Simulation summary

Compound; Case; Functional; Remark; Infrared intensity I_⊥ (per cell, field perpendicular to the surface plane) [km/mol]
α-cristobalite SiO2(101) with 4.9 single silanols per nm²; "band of the Si-O stretch of OH bonded to Si (the lower in wavenumber of 2 such; 2 modes per cell) at the reacting site after the step O-Ru(C5H5)(CO)2* + H2O → O-Ru(OH)(CO)2* + CpH (earlier: RuCpEt(CO)2 binds at O-H and loses Et as C2H6), 1.6 nm² cell"; DFT (PBEsol); "not checked against measurements; the product may have lower forms"; 85